We ran PBEsol at r²SCAN's lattice on P on Si's site next to S on C's site in 4H-SiC in P63mc (4H polytype, charge +1, Cs symmetry, local vibrational mode: the 3rd highest of 3, mostly of atoms other than the defect's P, in a phonon gap) (remark: its lab check passed, but had no case like this) and found that its harmonic wavenumber is 674 1/cm.